Q: What does HSE06@PBE give for SnGeSe₂ (Pmc2₁)?
A: The computed band gap is 0.99 eV.